DFT results

K3Na2AgTe3 in Amm2 was studied in BEEF-vdW (remark: doubtful: the cell and its end members may not have kept one structure), where its energy of mixing from KNaTe and KAgTe in the P-62m structure equals 1.202 meV/atom.